DFT results

We ran SOGGA on Sr6TaS8 (space group Fm-3m, no. 225) and found that its energy of formation is -1.8 eV/atom.

When C14H4Se12 (space group P21) is calculated with rVV10, the energy of formation is 0.5 eV/atom.

We ran SevenNet-l3i5 (machine-learned potential) on Cd3Be2Te5 (space group R3m, no. 160) and found that its energy of formation is -0.4 eV/atom.

We ran SevenNet-l3i5 (machine-learned potential) on Ta2V2Cr7FeMo4 (space group I-42m) and found that its energy of formation is -0.1 eV/atom.

We ran PET-OMat-S (machine-learned potential) on HfMnAu6 (space group C2/m, no. 12) and found that its energy of formation is -0.3 eV/atom.

When LaPdZn2Si (space group Imm2) is calculated with r2SCAN, the energy of formation is -0.7 eV/atom.

We ran PBEsol on TaNi3Si2 (space group C2/m, no. 12) and found that its energy of formation is -0.6 eV/atom.

When Mn2Fe3Al (space group P4/mmm, no. 123) is calculated with PBEsol, the energy of formation is -0.1 eV/atom.

We ran PBEsol on AuZn5 (space group Amm2, no. 38) and found that its energy of formation is -0.1 eV/atom.

We ran r2SCAN+rVV10 on Ca2In (space group P-62m) (remark: doubtful: it includes the strain energy of another functional's geometry) and found that its energy of formation is -0.4 eV/atom.

We ran PBEsol on CaSbO3 (space group C2/m) and found that its energy of formation is -2.1 eV/atom.

When Hf5Pd (space group Cmmm) is calculated with PBEsol, the energy of formation is -0.2 eV/atom.

We ran HSE06 on LiZrPdIn (space group P-43m, no. 215) (remark: doubtful: it includes the strain energy of another functional's geometry) and found that its energy of formation is -0.6 eV/atom.

We ran PBEsol on CuGeNS (space group R3m, no. 160) (remark: doubtful: two programs disagree under PBEsol) and found that its energy of formation is 0.6 eV/atom.

We ran PET-MAD-S 1.6 (machine-learned potential) on Ga4NPSb2 (space group R3m, no. 160) and found that its energy of formation is 0.0 eV/atom.

We ran TM on SnHg2Zn3S6 (space group C2, no. 5) (remark: doubtful: it includes the strain energy of another functional's geometry) and found that its energy of formation is -0.4 eV/atom.

When Hg3Sn3Se4Te2 (space group C2/m, no. 12) is calculated with HSE06 (remark: doubtful: it includes the strain energy of another functional's geometry), the energy of formation is -0.2 eV/atom.

We ran PBE+U on CaNi3Sn4O12 (space group Im-3, no. 204) and found that its energy of formation is -1.9 eV/atom.

When Rh3P2 (space group P-4m2) is calculated with PET-OMat-S (machine-learned potential), the energy of formation is -0.7 eV/atom.

When AgCu2Ru5 (space group Cm, no. 8) is calculated with r2SCAN, the energy of formation is 0.3 eV/atom.

When MnCo6 (space group C2/m) is calculated with r2SCAN (remark: doubtful: it includes the strain energy of another functional's geometry), the energy of formation is 0.0 eV/atom.

We ran rev-vdW-DF2 on ScICl (space group P1, no. 1) (ordered P1 structure) and found that its energy of formation is -1.8 eV/atom.

We ran MACE-MPA-0 (machine-learned potential) on TaCu3 (space group Fm-3m, no. 225) and found that its energy of formation is 0.1 eV/atom.

When Zr6PdSe2 (space group P-62m, no. 189) is calculated with PET-OMat-S (machine-learned potential), the energy of formation is -0.7 eV/atom.